Formula & Space group & Theory & Remark & Result \\
\hline
orthorhombic Li$_2$CdSiO$_4$ & Pmn2$_1$ & a calculation of effective masses (r²SCAN on HSE06's structure, without spin-orbit coupling) & - & energy separation to the next band at the valence band maximum 0.00 eV \\
tetragonal Sc$_5$Te$_4$ (310) & I4/m & r2SCAN meta-GGA & - & surface energy σ 0.5 J/m2 \\
alpha-B (02$\bar{2}$1) & R$\bar{3}$m & r2SCAN meta-GGA & - & surface energy σ 2.3 J/m2 \\
tetragonal Ag$_2$HgGeSe$_4$ & I$\bar{4}$ & r2SCAN meta-GGA & - & r2SCAN-calculated ε$_{inf}$ 10.84 \\
triclinic Nd$_8$YCr$_7$O$_{24}$ & P$\bar{1}$ & HSE06 hybrid DFT & 4f moments left out & total magnetic moment per atom 0.1 μ_B/atom \\
hexagonal Zr$_4$GaC$_3$ & P6$_3$/mmc & DFT (PBEsol) & - & total magnetic moment per atom 0.0 μ_B/atom \\
hexagonal Nd$_{10}$Bi$_3$Te$_3$ & P$\bar{6}$2m & r²SCAN+rVV10 & 4f moments left out & total magnetic moment per atom 0.0 μ_B/atom \\
tetragonal Sr$_2$TcO$_4$ & I4/mmm & r2SCAN meta-GGA & - & elongation of the Wulff shape 1; flatness of the crystal's equilibrium form 1.34; dominant facet family's share of the equilibrium crystal shape (ECS) area 43 %; weighted surface energy of the Wulff shape 1.05 J/m2; formation energy at a particle size of 5 nm -2.491 eV per atom \\
Zn2TaN3 & Cmc21 & a learned potential, on slabs that it relaxed and DFT didn't & - & mean surface energy γ of the equilibrium morphology (slabs relaxed by ML force field, not by DFT) 1.72 J/m2; fractional contribution of the dominant facet family to the Wulff surface area, using MLFF-relaxed rather than DFT-relaxed slabs 33 %; flatness of the equilibrium crystal shape from slabs relaxed with a machine-learning potential rather than DFT 1.32; elongation of the Wulff construction from slabs optimized with a machine learning interatomic potential but not with DFT 1.14; Wulff shape sphericity (MLIP-relaxed slabs, no DFT relaxation) 0.915 \\
tetragonal Ti$_4$MoTe$_4$ & I4/m & DFT (PBEsol) & - & density ρ 7.19 g/cm^3; energy relative to competing phases -7 meV per atom; electronic density of states at the Fermi level N(E$_F$) 0.63 per eV per atom \\
rhombohedral CsLaTe$_2$ & R$\bar{3}$m & r²SCAN+rVV10 & - & volume 43 Å3/atom \\
triclinic Fe$_9$O$_{10}$ & P$\bar{1}$ & r²SCAN+U+rVV10 & - & density ρ 5.60 g/cm^3; energy relative to competing phases 35 meV per atom \\